Calculated properties

When tetragonal TlGdP2O8 (I-4m2, No. 119) is calculated with hybrid DFT (HSE06), the theoretical band gap is 3.43 eV.
We ran DFT (r2SCAN) on trigonal Cu2PuP2 (P-3m1, No. 164) and found that its theoretical band gap is 0.00 eV.
When Na7O2(PO4) (Ibam) is calculated with DFT (r2SCAN), the theoretical band gap is 2.04 eV.
We ran hybrid DFT (HSE06) on orthorhombic LuSCl (Pmmn, No. 59) and found that its theoretical band gap is 3.86 eV.
When orthorhombic Ir2Ru (Immm, No. 71) is calculated with hybrid DFT (HSE06), the theoretical band gap is 0.00 eV.
We ran DFT (r2SCAN) on orthorhombic TiSbTe (Immm, No. 71) and found that its theoretical band gap is 0.00 eV.
We ran hybrid DFT (HSE06) on FrTiPo2 (C2/c) and found that its theoretical band gap is 1.83 eV.
We ran r²SCAN+rVV10 on triclinic C15H9Cl2NO3 (P-1, No. 2) and found that its theoretical band gap is 2.01 eV.
We ran DFT (r2SCAN) on monoclinic TaEu2LaO6 (C2/m, No. 12) and found that its theoretical band gap is 0.33 eV.
When orthorhombic Cu4ErBa2O8 (Cmmm, No. 65) is calculated with hybrid DFT (HSE06) (remark: 4f levels left out), the theoretical band gap is 0.00 eV.
When orthorhombic FeLaBaO4 (Pnma, No. 62) is calculated with hybrid DFT (HSE06), the theoretical band gap is 3.53 eV.
We ran hybrid DFT (HSE06) on orthorhombic BaN2F (Pmmn, No. 59) and found that its theoretical band gap is 0.20 eV.
When orthorhombic SnTeSe (Pnma, No. 62) is calculated with r²SCAN+rVV10, the theoretical band gap is 0.00 eV.
When MoSi2-type Pd2Hf is calculated with DFT (r2SCAN), the theoretical band gap is 0.00 eV.
We ran hybrid DFT (HSE06) on orthorhombic C4H6CuO5 (Pmn2_1, No. 31) and found that its theoretical band gap is 4.06 eV.
When tetragonal InZn2LiS4 (I-42m, No. 121) is calculated with DFT (r2SCAN), the theoretical band gap is 2.62 eV.